Calculations on a (11-20)-oriented trigonal Al2 N1 P1 surface (space group No. 156) (d_slab = 5.2 Å) with PW91 yield an ionization energy of 5.3 eV. Calculations on the (110) surface of Ni2CuZn (space group Fm-3m) (8.0 Å film) with LDA (remark: doubtful) yield a density of states within about 0.2 eV of the Fermi level of 0.545 states/eV per atom. Calculations on a (11-20)-oriented hexagonal N2 Ta1 V1 surface (space group No. 187) (d_slab = 8.6 Å) with GGA-PBEsol yield a work function of 4.0 eV. Calculations on the (111) surface of Co (space group Fd-3m) (13.2 Å film) with MACE-MPA-0 (machine-learned potential) yield a surface energy of 2.4 J/m2. In experiments on Co (Fm-3m), the mean surface energy is 2.282 J/m² (high temperature, near melting point).